Task: estimate the SevenNet-l3i5 (machine-learned potential) result for a neutral Ni-on-Cu antisite defect (NiCu) in Al4Co2CuNi (P4/mmm, #123) (32-atom cell, chemical potentials of the pure elements).
Answer: formation enthalpy -0.96 eV

Task: estimate the rVV10 result for As on the P site (AsP) in H6LaO12P3 (P3, #143) (substitution level 1/9).
Answer: computed largest E_g near the Fermi energy 4.401 eV and computed highest occupied to lowest unoccupied eigenvalue gap 4.401 eV